- HCO adsorbed on Ru(0001) precovered with 1.3 dmbd per nm², 1.59 nm² cell, dmbd: 2,3-dimethylbutadiene: r2SCAN+rVV10//rev-vdW-DF2 (remark: the same calculation in rev-vdW-DF2 missed its lab check on clean surfaces; an adsorbed state may be short-lived) formation energy (against CH4(g), H2O(g) and H2(g)) 1.30 eV
- diamond (carbon), Al_C-Sn_C pair, most stable geometry for each charge state: r2SCAN (remark: the pair may not be bound) transition level above valence band (0/-1) 3.10 eV, pressure coefficient of the transition level's height above the valence band (0/-1) 5 meV/GPa, pressure coefficient of the transition level's depth below the conduction band (0/-1) 0 meV/GPa